Hg4As3P5 (P1); strained cells' levels (r2SCAN, without spin-orbit coupling); valence-band deformation potential 0.5 eV